First-principles data

At the LDA level, zinc-blende MgSe [F-43m, No. 216] ((001) plane strained biaxially by +3%) shows a strain energy E_s of 5.250 meV atom⁻¹ and a ⟨σ_∥⟩ (tension positive) of 1.068 GPa.
At the r2SCAN level, L12 Pt3Ag [Pm-3m] (+2.4% biaxial strain in the (001) plane) (remark: doubtful) shows a strain energy E_s of 8.897 meV atom⁻¹.